[DFT-r2SCAN] La4PdCu (P4/mcc): average Bader volume of La = 30.4 Å^3, average Bader volume of Pd = 27.7 Å^3, average Bader volume of Cu = 25.3 Å^3
[r2SCAN+U] BaFe2Nb2(PO4)6 (P2_1/c, monoclinic): effective hole mass parallel to b = 3.2 mₑ, hole mass 2° off the c-axis = 14 mₑ
[DFT-r2SCAN] Pb2(BO3)F (P6_3/m, hexagonal): energy above the convex hull = 0.0 meV/atom, cohesive energy per atom = 5.09 eV atom⁻¹, calculated density = 7.26 g cm⁻³, ΔH_f (incl. SOC) = -1.968 eV atom⁻¹
[DFT-r2SCAN] Pd3GeBi2 (Cmc2_1, orthorhombic): volume-specific absorption cross-section σ_abs/V of a small sphere in H₂O (400–700 nm) = 14 μm²/μm³, volume-specific absorption cross-section σ_abs/V of a small sphere in H₂O (700–1350 nm) = 3.6 μm²/μm³